PET-OMAD-S+D3(BJ) (machine-learned potential) gives HgAu2Cl2Br2 [C2] (at the lattice parameters of Ag2HgCl2Br2) a lowest q = 0 optical phonon frequency ν_opt (minus sign if imaginary) of -25.24 cm-1. PBEsol gives Ti2Se [P63/mmc] (-3.6% biaxial strain in the (0001) plane, other dimensions held) a lowest q = 0 optical phonon frequency ν_opt (minus sign if imaginary) of 99.95 cm-1.